Calculated properties

[PBEsol] α-cristobalite SiO2(101) with 4.9 single silanols per nm², band of the Si-O stretch of O bonded to Al and Si (mixed with the Al-O stretch of O bonded to Al and Si; one mode per cell) at the reacting site after the step O-SiMe3* + Al2Me6 → O-Al2Me5* + SiMe4 (earlier: SiMe3(NMe2) binds at O-H and loses NMe2 as HNMe2), 1.6 nm² cell (remark: such values missed their lab check in r2SCAN+rVV10; the product may have lower forms): harmonic wavenumber = 1071 cm-1